First-principles data

We ran DFT (LDA) on Mo₈MnCoPt₂Ni₄ (I4/mmm) (remark: doubtful: it includes the strain energy of another functional's geometry) and found that its ΔH_mix relative to Mo₄CoPtNi₂ (P4/mmm) and Mo₄MnPtNi₂ (P4/mmm) is -0.027 meV atom⁻¹.
When MgCdZnO3 (Cm) is calculated with hybrid DFT (HSE06), the calculated largest gap near EF is 2.413 eV and the calculated E_gap (HOMO-LUMO) is 2.413 eV.